formula & space group & method & result \\
\hline
ZnMoNb₂ & P4/mmm & r2SCAN & C11 308 GPa; C12 136 GPa; C13 134 GPa; C33 242 GPa; C44 77.1 GPa; C66 89.3 GPa \\
ScMnSe₃ & R3̄ & r2SCAN & C11 98.1 GPa; C12 47.8 GPa; C13 49.9 GPa; C33 101 GPa; C44 25.1 GPa; C14 -0.4 GPa \\
BiCoO3 & Pnma & r2SCAN+U & C11 253 GPa; C12 129 GPa; C13 123 GPa; C22 244 GPa; C23 112 GPa; C33 254 GPa \\
Sr2FeO3F & P4/nmm & r2SCAN+U & C11 177 GPa; C12 89.9 GPa; C13 68.4 GPa; C33 179 GPa; C44 42.2 GPa; C66 77.8 GPa \\
MnHf(AsO4)2 & I-4m2 & r2SCAN+U & C11 273 GPa; C12 64.7 GPa; C13 120 GPa; C33 380 GPa; C44 75.0 GPa; C66 33.4 GPa \\
AlCs₃Ge₂O₇ & C2/c & r2SCAN & C46 1.2 GPa \\
Pd₂CaSr₇O₁₂ & R32 & r2SCAN & C11 174 GPa; C12 70.3 GPa; C13 64.0 GPa; C33 227 GPa; C44 63.8 GPa; C14 5.8 GPa \\
Ca6Al3Si8N18 & P1 & r2SCAN & C24 -6.7 GPa; C25 -6.4 GPa; C26 -7.5 GPa; C34 -1.8 GPa; C35 6.1 GPa; C36 -4.2 GPa \\
C₁₁H₇Co₂N₃O₇ & P1̄ & r2SCAN+rVV10 & C44 23.0 GPa; C55 21.8 GPa; C66 15.8 GPa; C14 8.5 GPa; C15 -2.7 GPa; C16 -12.2 GPa \\
Sc3IrC4 & C2/m & r2SCAN & C44 129 GPa; C55 131 GPa; C66 134 GPa; C15 -29.9 GPa; C25 -27.1 GPa; C35 -29.9 GPa \\
low-temperature monoclinic BiPO₄ & - & r2SCAN & C46 -13.0 GPa \\
Ga₂MnSeS₃ & P1 & r2SCAN & C11 60.8 GPa; C12 29.1 GPa; C13 36.6 GPa; C22 61.9 GPa; C23 36.6 GPa; C33 65.0 GPa \\
Sr6Bi2AsN & P21/c & r2SCAN+rVV10 & C11 60.2 GPa; C12 31.1 GPa; C13 26.4 GPa; C22 57.8 GPa; C23 21.8 GPa; C33 76.5 GPa \\
Fe₃Ba₂HP₆O₂₂ & P1̄ & r2SCAN+U & C24 12.3 GPa; C25 -18.9 GPa; C26 -0.1 GPa; C34 -3.6 GPa; C35 -11.5 GPa; C36 -8.2 GPa \\
NdB₄ & P4/mbm & r2SCAN & C11 435 GPa; C12 65.6 GPa; C13 46.4 GPa; C33 435 GPa; C44 139 GPa; C66 151 GPa \\
Na2AlSi3O8(OH) & P-1 & r2SCAN & C45 -3.6 GPa; C46 0.8 GPa; C56 -0.8 GPa \\